Task: estimate the r²SCAN+rVV10 result for C2H4 adsorbed on the hydroxylated monoclinic HfO2 (001) surface (7.6 bridging OH/nm²) (adsorbed without dissociation, 0.95/nm²).
Answer: d_min(C_ads···Hf_surf), nonbonded 3.48 Å, largest C-C bond length change, adsorbed minus free molecule 0.004 Å and largest Δr(C–H) upon adsorption 0.003 Å